DFT results

crystal, symmetry, theory, mean atomic volume [Å3/atom]
NaLiFeCl₄, Imma, r²SCAN+U, 22.1
BaTe₅, Cmmm, r²SCAN+rVV10, 33.4
NiPt, P4/nmm, DFT (r2SCAN), 13.1
Mn₂Rh₃Pt₃, Pmmm, DFT (r2SCAN), 14.3